Calculated properties

We ran PBE on Mg5ZnO6 (magnesium zinc oxide) in P2/m (uniaxially strained by -2.4% along [001]) and found that its frequency of the lowest Γ-point optical mode (negative values denote imaginary frequencies) is 145.5 cm⁻¹, its average high-frequency dielectric constant is 3.433 and its long-wavelength refractive index n_∞ averaged over polarisation directions is 1.853.
We ran HSE06 on Ga3B2N5 in I-4m2 and found that its computed direct band gap is 4.337 eV.